{"formula": "Mg2AsI", "sg": "P3m1", "xc": "DFT-PBEsol", "lattice constant a [Å]": 4.118, "lattice constant c [Å]": 7.185, "density [g/cm³]": 3.941, "mean distance to the nearest neighbour [Å]": 2.694, "shortest distance between two atoms [Å]": 2.611}